DFT results

La3Ni7Ga2 (R-3m) by r²SCAN → bulk modulus 112 GPa
CaSc2In9 (P4/mmm) by r²SCAN → mean Bader charge (Ca) 1.27 e, mean Bader charge (Sc) 1.38 e, mean Bader charge (In) -0.45 e